tetragonal lanthanum vanadate [I41/amd], O-site H, 12.5% H substitution / r²SCAN / net spin magnetisation per cell: 1 Bohr magnetons / highest spin magnetic moment among all atomic sites: 0.725 Bohr magnetons
tetragonal LaPt2ZnSi(1 0 0) [P4/nmm], t_film = 4.2 Å / HSE06 (remark: doubtful: it includes the strain energy of another functional's geometry) / γ_surf: 1.12 J/m^2
triclinic Ag5In2Sn2(0 1 0) [P-1], t_film = 10.1 Å / HSE06 (remark: doubtful) / average DOS within approximately ±0.2 eV of the Fermi level: 0.281 states/eV per atom
TaCu2 [P6/mmm], (11-20) surface, 8.4 Å film / HSE06 / average DOS within approximately ±0.2 eV of the Fermi level: 0.682 states/eV per atom
monoclinic Zr4TaS10 [C2/m], sheet, 1 layer thick / r²SCAN+D3(BJ) / cleavage energy Ecl: 0.37 J/m^2
PdNiTe [Pnma], (010) surface, 9.4 Å film / TM / average DOS within approximately ±0.2 eV of the Fermi level: 0.611 states/eV per atom
orthorhombic silicon monotelluride (SiTe) [Cmc21], sheet, 1 layer thick / LDA / formation energy from the elements: 0.09 eV per atom
Ta6FeIr [Pm-3] / r²SCAN / polycrystalline Poisson's ratio ν (Hill average): 0.289 / longitudinal wave speed cL in a polycrystal: 4.912 km/s / transverse elastic wave velocity in the polycrystal: 2.674 km/s / θD from the mean sound velocity: 348.4 K